Computed values

With r2SCAN+rVV10, we obtain for RbN in C2/m a ΔHf of -0.17 eV per atom. Calculations on Ge3Se7 in P1 with r2SCAN+rVV10 yield a V/N of 27.4 Å^3/atom. Calculations on Mg2B5 in C2/m with DFT (r2SCAN) yield a ΔHf of -0.01 eV per atom. Calculations on Re4Cu3O12 in Im-3 with r2SCAN+U yield a ΔHf of -1.44 eV per atom. With DFT (r2SCAN), we obtain for BeCoB in P21/m a net spin moment of 0.00 μ_B/atom. With DFT (r2SCAN), we obtain for OsZrTe in F-43m a compression modulus of 161 GPa. With r2SCAN+U, we obtain for Pd2MnF6 in P42/mnm a ΔHf of -1.93 eV per atom. Calculations on Ca3Y2Sb4 in P-1 with DFT (r2SCAN) yield a calculated density of 4.82 g cm⁻³, an energy relative to the most stable decomposition products of 23 meV per atom and a crystal binding energy relative to isolated atoms of 4.04 eV per atom. With DFT (r2SCAN), we obtain for ZrNbAl in P63/mmc a V/N of 18.8 Å^3/atom. Calculations on NbAlPtO6 in P21212 with DFT (r2SCAN) yield a ΔHf of -2.25 eV per atom. With hybrid DFT (HSE06), we obtain for RuSbO4 in I41md an average altermagnetic spin splitting (HSE06) of 0.083 eV. Calculations on AlCu5La12Si3Te3S25 in P1 with rev-vdW-DF2 yield a calculated density of 4.83 g cm⁻³ and an energy relative to the most stable decomposition products of 47 meV per atom. With DFT (r2SCAN), we obtain for NiBa2Ge2P5 in P-1 a calculated density of 4.49 g cm⁻³, an energy relative to the most stable decomposition products of 110 meV per atom, a crystal binding energy relative to isolated atoms of 3.96 eV per atom and a Fermi-level density of states of 0.25 per eV per atom. Calculations on ScNi2BiO6 in R3 with r2SCAN+DMFT at 600 K, paramagnetic yield a highest DMFT-calculated instantaneous local moment along the quantization axis of 1.90 μ_B and a DMFT long-time local moment along one axis in the paramagnetic state, maximum over sites of 1.86 μ_B. Calculations on BiNiO3 in P-1 with r2SCAN+U yield a calculated smallest direct band-gap energy Eg,dir of 1.10 eV. With DFT (r2SCAN), we obtain for VBe12 in I4/mmm a ΔHf of -0.11 eV per atom. Calculations on CsKCoH3 in P-1 with DFT (r2SCAN) (remark: the magnetic order is undecided) yield a maximum magnetic moment on an individual atom of 1.05 μ_B, a spontaneous magnetization of 0.00 T, a spin polarization ratio at the Fermi energy (absolute value) of 0.00 % and an E(lowest non-FM order) − E(FM) of -3 meV per magnetic atom. Calculations on Be6P3N in P1 with DFT (r2SCAN) yield an elastic shear modulus of 47 GPa and a Young's modulus E of 122 GPa. With r2SCAN+rVV10, we obtain for PtC in P3 (remark: the magnetic order is undecided) a net spin moment of 0.04 μ_B/atom. Calculations on Cr2SmSi2 in I4/mmm with DFT (r2SCAN) yield a calculated density of 5.89 g cm⁻³ and a Fermi-level density of states of 0.418 per eV per atom. With r2SCAN+D4, we obtain for the (11-23) surface of GaSbPo2 in R-3m a workfunction of 4.12 eV. Calculations on Al3Si4Sb3 in P21 with r2SCAN+rVV10 yield a net spin moment of 0.00 μ_B/atom. With HSE06 with spin-orbit coupling, we obtain for Pt4Zr3Sb4 in P-43m a difference between the direct and fundamental band gaps (HSE06+SOC) of 0.05 eV and a HSE06 band gap reduction due to spin-orbit coupling of 0.12 eV. Calculations on Ga2Y in P6/mmm with DFT (r2SCAN) yield an elastic shear modulus of 63 GPa and a Young's modulus E of 151 GPa. With hybrid DFT (HSE06), we obtain for Zr2MgLuSrN5 in R3m a calculated band gap Eg of 1.46 eV. Calculations on IrNiO4 in Cmmm with DFT (r2SCAN) yield a maximum magnetic moment on an individual atom of 1.47 μ_B, a spontaneous magnetization of 0.00 T, a spin polarization ratio at the Fermi energy (absolute value) of 0.00 % and an E(lowest non-FM order) − E(FM) of -16 meV per magnetic atom. With DFT (r2SCAN), we obtain for SrRuO4 in Pbcm a net spin moment of 0.00 μ_B/atom. Calculations on Sr5GeAs2 in P21/c with DFT (r2SCAN) yield a net spin moment of 0.00 μ_B/atom. With DFT (r2SCAN), we obtain for NiPdGe in Pnma a calculated density of 9.82 g cm⁻³, an energy relative to the most stable decomposition products of 26 meV per atom, a crystal binding energy relative to isolated atoms of 4.62 eV per atom and a Fermi-level density of states of 0.20 per eV per atom. Measurements on NiPdGe (PbFCl type, P4/nmm) find a density of 9.74 g/cm³ (X-ray density, X-ray diffraction). Calculations on IrRb3O4 in I4/mmm with DFT (r2SCAN) (remark: the magnetic order is undecided) yield a net spin moment of 0.00 μ_B/atom. With DFT (r2SCAN), we obtain for AlCo3Fe4 in P4/mbm a ΔHf of -0.23 eV per atom. Calculations on RaTe3 in P4bm with hybrid DFT (HSE06) yield a calculated band gap Eg of 1.35 eV.